DFT results

According to r²SCAN, Fe$_{Si}$ (q = 0) in trigonal Al3 Fe1 Si2 Zr3 [P31m] (27 atoms per supercell) has an average nearest-neighbor outward relaxation at the defect site of -0.089 angstrom and a largest atomic shift in the host crystal of 0.119 angstrom. According to r²SCAN, a neutral Ti vacancy (site 2 of 2) in HfTi2VSi8 [P1] (36-atom cell) has an average nearest-neighbor outward relaxation at the defect site of -0.100 angstrom and a largest atomic shift in the host crystal of 0.189 angstrom. At the rVV10 level, V$_{O}$ (q = 0) (site 1 of 3) in monoclinic O3 Sn2 [C2/m] (30 atoms per supercell) shows an average nearest-neighbor outward relaxation at the defect site of 0.083 angstrom and a largest atomic shift in the host crystal of 0.400 angstrom. At the r²SCAN level, V$_{Si}$ (q = 0) (next to 1 Nb, 4 Si, 5 Ti and 2 Zr) in monoclinic Nb1 Si8 Ti6 Zr1 [P2/m] (32 atoms per supercell) shows an average nearest-neighbor outward relaxation at the defect site of -0.013 angstrom and a largest atomic shift in the host crystal of 0.215 angstrom. According to r²SCAN, Al$_{Cr}$ (q = 0) in tetragonal Al1 Cr1 Fe2 [P4/mmm] (32 atoms per supercell) (remark: doubtful) has an average nearest-neighbor outward relaxation at the defect site of 0.022 angstrom and a largest atomic shift in the host crystal of 0.033 angstrom. According to r²SCAN, V$_{N}$ (q = 0) (next to 1 Ga and 5 Sc) in orthorhombic Ga1 N4 Sc3 [Cmmm] (32 atoms per supercell) has an average nearest-neighbor outward relaxation at the defect site of 0.055 angstrom and a largest atomic shift in the host crystal of 0.101 angstrom. At the HSE06 level, a neutral Ti vacancy in Cr2TiO4 [C2/c] (28-atom cell) shows an average nearest-neighbor outward relaxation at the defect site of 0.621 angstrom and a largest atomic shift in the host crystal of 0.883 angstrom. At the r²SCAN level, V$_{Rh}$ (q = 0) in tetragonal Pd6 Pt1 Rh1 [P4/mmm] (32 atoms per supercell) shows an average nearest-neighbor outward relaxation at the defect site of -0.025 angstrom and a largest atomic shift in the host crystal of 0.032 angstrom.